B2 TiRu [Pm-3m], +1.6% biaxial strain in the (110) plane, other dimensions held
functional: LDA
density of states N(E) averaged over approximately E<sub>F</sub> ± 0.2 eV: 0.278 states/eV per atom
average Fermi velocity: 6.369 10⁵ m/s

Cu<sub>3</sub>As [P6<sub>3</sub>/mmc]
functional: GGA-PBEsol
remark: doubtful
density of states N(E) averaged over approximately E<sub>F</sub> ± 0.2 eV: 0.123 states/eV per atom

AlCu<sub>2</sub>Ag<sub>2</sub> [R3m], uniaxial [0001] strain of +3.6%, laterally clamped
functional: BLYP
remark: doubtful: the k-mesh, or the interpolation on it, may be too coarse
density of states N(E) averaged over approximately E<sub>F</sub> ± 0.2 eV: 0.298 states/eV per atom

LaLiSb<sub>2</sub> [P4/nmm], biaxially strained by -2.25% in the (001) plane, cell otherwise fixed
functional: GGA-PBE
remark: doubtful
density of states N(E) averaged over approximately E<sub>F</sub> ± 0.2 eV: 0.167 states/eV per atom

Sn<sub>2</sub>NiCo<sub>2</sub>S<sub>2</sub> [C2/m], -2.25% (001) biaxial strain
functional: GGA-PBE
density of states N(E) averaged over approximately E<sub>F</sub> ± 0.2 eV: 0.679 states/eV per atom
spin polarisation in the vicinity of the Fermi level: 0.82 %
largest atomic spin magnetic moment: 0.391 μB
energy difference ΔE with respect to the unstrained lattice: 8.044 meV per atom
⟨σ<sub>∥</sub>⟩ (tension positive): -3.459 GPa

NiCoFe<sub>2</sub> [P4/mmm], +1% (001) biaxial strain
functional: GGA-PBE
density of states N(E) averaged over approximately E<sub>F</sub> ± 0.2 eV: 1.188 states/eV per atom
spin polarisation in the vicinity of the Fermi level: -73.18 %
largest atomic spin magnetic moment: 2.814 μB
energy difference ΔE with respect to the unstrained lattice: 0.846 meV per atom
⟨σ<sub>∥</sub>⟩ (tension positive): 1.042 GPa

TiMoTe<sub>4</sub> [P-3m1], at the lattice parameters of HfTiTe<sub>4</sub>
functional: GGA-PBE
density of states N(E) averaged over approximately E<sub>F</sub> ± 0.2 eV: 0.594 states/eV per atom

TaTiSi<sub>4</sub> [F222]
functional: GGA-PBE
density of states N(E) averaged over approximately E<sub>F</sub> ± 0.2 eV: 0.261 states/eV per atom

SnZnN<sub>2</sub> [P-6m2]
functional: r²SCAN
density of states N(E) averaged over approximately E<sub>F</sub> ± 0.2 eV: 0.192 states/eV per atom

Ga2NAs [R3m], +1.5% shear strain between [11-20] and [0001]
functional: GGA-PBEsol
density of states N(E) averaged over approximately E<sub>F</sub> ± 0.2 eV: 0.142 states/eV per atom
energy difference ΔE with respect to the unstrained lattice: 0.474 meV per atom
τ: 0.594 GPa

ordered TaNbCTe<sub>0.5</sub>S<sub>0.5</sub> [Pmm2], uniaxial [010] strain of +3%, laterally clamped
functional: SCAN
density of states N(E) averaged over approximately E<sub>F</sub> ± 0.2 eV: 0.300 states/eV per atom

β′-AgZn [Pm-3m], +1.5% shear strain between [001] and [110]
functional: r²SCAN
density of states N(E) averaged over approximately E<sub>F</sub> ± 0.2 eV: 0.233 states/eV per atom
average Fermi velocity: 14.72 10⁵ m/s
energy difference ΔE with respect to the unstrained lattice: 0.368 meV per atom
τ: 0.725 GPa

HfSeTe [P3m1]
functional: rVV10
density of states N(E) averaged over approximately E<sub>F</sub> ± 0.2 eV: 0.213 states/eV per atom
average Fermi velocity: 4.151 10⁵ m/s

PtHfSe<sub>2</sub>Te<sub>2</sub> [P2/m]
functional: GGA-PBE
density of states N(E) averaged over approximately E<sub>F</sub> ± 0.2 eV: 0.210 states/eV per atom

VNb<sub>2</sub>TaC<sub>3</sub> [R3m]
functional: GGA-PBE
density of states N(E) averaged over approximately E<sub>F</sub> ± 0.2 eV: 0.470 states/eV per atom

PbAu<sub>4</sub>GeP<sub>4</sub> [Amm2], biaxially strained by +2.25% in the (010) plane, cell otherwise fixed
functional: GGA-PBE
density of states N(E) averaged over approximately E<sub>F</sub> ± 0.2 eV: 0.364 states/eV per atom
energy difference ΔE with respect to the unstrained lattice: 15.78 meV per atom
⟨σ<sub>∥</sub>⟩ (tension positive): 5.106 GPa